Simulation summary

[optB88-vdW//rev-vdW-DF2] the reaction 2 Zn(C2H5)2(g) + MoO2I2(g) → Mo(s) + 2 Zn(C2H5)I(g) + C2H4(g) + 2 CO(g) + 3 H2(g) (remark: this method missed its lab check, putting depositions too far uphill): electronic reaction energy = 3.12 eV, reaction free energy with each gas at 1 bar (200 °C) = -0.74 eV, reaction free energy with each gas at 1 bar (300 °C) = -1.40 eV, reaction free energy with each gas at 1 bar (400 °C) = -2.06 eV
[RPBE//rev-vdW-DF2] reaction Ru(acac)2(CO)2(g) + 3 HCHO(g) → Ru(s) + 3 C2H2(g) + 9 CO(g) + 7 H2(g), acac: acetylacetonate (remark: this method missed its lab check, putting depositions too far uphill): electronic reaction energy = 14.51 eV, reaction free energy with each gas at 1 bar (200 °C) = 2.19 eV, reaction free energy with each gas at 1 bar (300 °C) = 0.05 eV, reaction free energy with each gas at 1 bar (400 °C) = -2.09 eV